Calculated properties

* monoclinic titanium trisulfide (P2₁/m, no. 11), orbitals: S Ti: r2SCAN+D4 computed minimum vertical gap of the isolated monolayer minus its band gap 0.00 eV, monolayer ionization potential 5.57 eV, vacuum level offset ΔE_vac between the two sides of an isolated layer 0.00 eV, computed band gap shift of the free-standing single layer relative to the bulk 0.04 eV, 2D magnetization M2D of a freestanding layer 0 μB per nm²
* rhombohedral Sb₂Te₂S (R3̄m, no. 166), orbitals: S Sb Te: r2SCAN+D4 computed minimum vertical gap of the isolated monolayer minus its band gap 0.19 eV, monolayer ionization potential 5.113 eV, vacuum level offset ΔE_vac between the two sides of an isolated layer 0.00 eV, computed band gap shift of the free-standing single layer relative to the bulk 0.61 eV, 2D magnetization M2D of a freestanding layer 0 μB per nm²